Calculated properties

| Formula | Symmetry | Case | Functional | E_surf [J/m2] |
|---|---|---|---|---|
| LaRhGe3 | I4mm | (100) surface, 6.6 Å film | GGA-PBEsol | 1.13 |